[HSE] Nb8Ni in I4/mmm: near-Fermi-level density of states (DOS, window half-width ≈ 0.2 eV) = 0.731 states/eV per atom
[HSE] Ti2TaFe (110) surface in P4/mmm, 10.5 Å thick: near-Fermi-level density of states (DOS, window half-width ≈ 0.2 eV) = 0.620 states/eV per atom
[HISS] Rh2NiAl3 (101) surface in P4/mmm, 11.2 Å thick: near-Fermi-level density of states (DOS, window half-width ≈ 0.2 eV) = 0.290 states/eV per atom
[rev-vdW-DF2] LuCu2Si2 in I4/mmm: near-Fermi-level density of states (DOS, window half-width ≈ 0.2 eV) = 0.207 states/eV per atom
[WC] WRh, (110) film, about 8 Å thick ({100} on the underlying cubic axes), with Ir for the outermost Rh: near-Fermi-level density of states (DOS, window half-width ≈ 0.2 eV) = 0.995 states/eV per atom
[vdW-DF-C09] MgRhPdZn (110) surface in F-43m, 6.4 Å thick: near-Fermi-level density of states (DOS, window half-width ≈ 0.2 eV) = 0.394 states/eV per atom
[BEEF-vdW] AgCu4 in P4/mmm: near-Fermi-level density of states (DOS, window half-width ≈ 0.2 eV) = 0.293 states/eV per atom
[HSE] YNi4ZnSn2 (11-20) surface in R-3m, 10.5 Å thick: near-Fermi-level density of states (DOS, window half-width ≈ 0.2 eV) = 0.404 states/eV per atom